DFT results

ZrRuPdGa [No. 119] / DFT-r2SCAN / L* (CIELAB colour) 77 / a* -2 / yellowness (b*) 2 / CIELAB chroma C* 3
Rh₃PdSi₂ [No. 26] / DFT-r2SCAN / L* (CIELAB colour) 78 / a* -2 / yellowness (b*) 5 / CIELAB chroma C* 6
YNiGa₄ [No. 63] / DFT-r2SCAN / L* (CIELAB colour) 82 / a* 1 / yellowness (b*) 0.00 / CIELAB chroma C* 1
V₂Fe₃Si [No. 194] / DFT-r2SCAN / L* (CIELAB colour) 80 / a* 0.00 / yellowness (b*) -1 / CIELAB chroma C* 1
Zr6InBi2 [P-62m] / DFT-r2SCAN / L* (CIELAB colour) 73 / a* 12 / yellowness (b*) 0.00 / CIELAB chroma C* 12
La₈Sb₄AsSe₃ [No. 166] / r2SCAN+rVV10 / L* (CIELAB colour) 63 / a* -1 / yellowness (b*) -2 / CIELAB chroma C* 2
BaNi₂N₄ [No. 65] / DFT-r2SCAN / L* (CIELAB colour) 69 / a* -1 / yellowness (b*) 8 / CIELAB chroma C* 8
ZrNbMn [No. 107] / DFT-r2SCAN / L* (CIELAB colour) 81 / a* 3 / yellowness (b*) 4 / CIELAB chroma C* 5
Ca₄Hg₃Cd [No. 166] / DFT-r2SCAN / L* (CIELAB colour) 82 / a* 8 / yellowness (b*) 6 / CIELAB chroma C* 10
Fe₂Ga₃ [No. 164] / DFT-r2SCAN / L* (CIELAB colour) 75 / a* 3 / yellowness (b*) -2 / CIELAB chroma C* 4
Ti₆MoZn₅ [No. 65] / DFT-r2SCAN / L* (CIELAB colour) 78 / a* 0.00 / yellowness (b*) -1 / CIELAB chroma C* 1
VWCr₂ [No. 225] / DFT-r2SCAN / L* (CIELAB colour) 82 / a* -2 / yellowness (b*) 2 / CIELAB chroma C* 2
MgAlSi [No. 62] / DFT-r2SCAN / L* (CIELAB colour) 79 / a* 2 / yellowness (b*) -9 / CIELAB chroma C* 9
Mg₂Ag₅Sn [No. 139] / DFT-r2SCAN / L* (CIELAB colour) 92 / a* 0.00 / yellowness (b*) 5 / CIELAB chroma C* 5
WCo₇ [No. 225] / DFT-r2SCAN / L* (CIELAB colour) 85 / a* -1 / yellowness (b*) 2 / CIELAB chroma C* 2
Sr₂AuIn₇ [No. 115] / DFT-r2SCAN / L* (CIELAB colour) 82 / a* 3 / yellowness (b*) -3 / CIELAB chroma C* 4